First-principles data

- Ta3RuSe8 in Cm, neutral Ta vacancy (site 1 of 2), 24-atom cell, from the pure elements: r2SCAN (remark: doubtful: it includes the strain energy of another functional's geometry) defect formation energy 5.0 eV
- MgCd3S2Se2 in Amm2, neutral S vacancy (next to 2 Cd and 2 Mg), 32-atom cell, from the pure elements: PET-OMAD-S (machine-learned potential) defect formation energy 3.2 eV